Calculated properties

ordered Si<sub>0.5</sub>Ge<sub>0.25</sub>Sn<sub>0.25</sub> (P3m1, no. 156), -3% biaxial strain in the (0001) plane / DFT-r2SCAN / volume: 23 Å³/atom
Bi3 Sb1 Se1 Te5 (Cm, no. 8) / GFN1-xTB (tight binding) / volume: 29 Å³/atom